tetragonal Ti<sub>4</sub>W (I4/m, tetragonal) by GGA-PBEsol -> lowest optical phonon at the zone centre (negative if imaginary) 95.85 cm⁻¹
monoclinic BaSrCa<sub>2</sub>Au<sub>4</sub>Zn<sub>4</sub> (C2/m, monoclinic) by r²SCAN -> volume 24.0 Å³ per atom
orthorhombic BaCd<sub>2</sub>S<sub>3</sub> (Immm, orthorhombic) by HSEsol -> calculated band gap 1.76 eV
MgAsTe (Pmn21) by r²SCAN+rVV10 -> calculated band gap 0.00 eV
Ti4CN3 (Pmmm) by r²SCAN -> formation energy -1.75 eV per atom
monoclinic In<sub>2</sub>B<sub>2</sub>PAs<sub>3</sub> (Cm, monoclinic) by HSE -> formation energy 0.11 eV per atom
V4ZnAlC2 (P-6m2) by GGA-PBEsol -> lowest optical phonon at the zone centre (negative if imaginary) 96.79 cm⁻¹, resistivity from phonons at 300 K (in the basal plane) 32.19 μΩ cm, resistivity from phonons at 300 K (along c) 80.53 μΩ cm, electron-phonon coupling constant λ 0.328, electrons' mean free path at 300 K 5.049 nm
tetragonal CaZr<sub>2</sub>Pt<sub>2</sub> (I4/mmm, tetragonal) by PET-OMat-S (machine-learned potential) -> bulk modulus 103 GPa
tetragonal HfAl<sub>2</sub>Si (I4/mmm, tetragonal) by SevenNet-l3i5 (machine-learned potential) -> lowest optical phonon at the zone centre (negative if imaginary) -66.04 cm⁻¹
LaPt2Cu (Cmmm) by GGA-PBEsol -> volume 17.8 Å³ per atom
CaCoSn (P4/nmm) by HISS -> lowest optical phonon at the zone centre (negative if imaginary) 84.35 cm⁻¹
monoclinic BeCdSn<sub>2</sub>SbAs<sub>3</sub> (Cm, monoclinic) by HISS -> calculated smallest direct gap 0.674 eV
B1 chromium monocarbide, +0.8% biaxial strain in the (110) plane by SOGGA -> lowest optical phonon at the zone centre (negative if imaginary) 480.2 cm⁻¹
tetragonal InAlPSb (P-4m2, tetragonal) by SG4 -> formation energy -0.10 eV per atom
Ra3Sr2CaSe3Te3 (Cm) by PET-MAD-S 1.6 (machine-learned potential) -> shear modulus (Hill average) 17.88 GPa, Young's modulus (Hill average) 45.74 GPa, highest zone-centre vibration of the computed cell 158.8 cm⁻¹, energy of mixing from RaSrSeTe and RaCaSeTe in the R3m structure 1.805 meV/atom, Poisson's ratio (Hill average) 0.279, longitudinal speed of sound in a polycrystal 3.246 km/s
rhombohedral Ga<sub>3</sub>AlP<sub>4</sub> (R3m, rhombohedral), -1.6% uniaxial strain along [0001] by HSE -> calculated smallest direct gap 2.439 eV
Sr2MnSO6 (Fm-3m) by GGA-PBEsol (remark: not the ground state) -> electron effective mass 0.38 electron masses
FeCoNi2 (P4/mmm) by HSE -> lowest optical phonon at the zone centre (negative if imaginary) 198.2 cm⁻¹
tetragonal aluminium monoxycarbide (I-42d, tetragonal) by DFT-LDA -> calculated band gap 1.79 eV
tetragonal BaGa<sub>4</sub>Zn<sub>3</sub> (P4/mmm, tetragonal) by PET-OMat-S (machine-learned potential) -> elastic constant C44 21.55 GPa, Poisson's ratio (Hill average) 0.294, longitudinal speed of sound in a polycrystal 3.533 km/s, transverse speed of sound in a polycrystal 1.907 km/s, elastic Debye temperature 228.4 K
HgScAu2Si2 (P-6m2) by r²SCAN -> volume 18.5 Å³ per atom
orthorhombic SrCuO<sub>2</sub>, -1% biaxial strain in the (010) plane by HSE -> energy relative to the unstrained cell 1.379 meV/atom, mean in-plane stress, positive in tension -1.576 GPa
LuGaCO (R-3m) by HSE (remark: without LO-TO splitting) -> highest zone-center phonon 674 cm⁻¹
Hf2SnSb3 (P-4m2), +0.75% biaxial strain in the (100) plane by r²SCAN -> density of states within about 0.2 eV of the Fermi level 0.340 states/eV per atom, energy relative to the unstrained cell 1.429 meV/atom, mean in-plane stress, positive in tension 1.264 GPa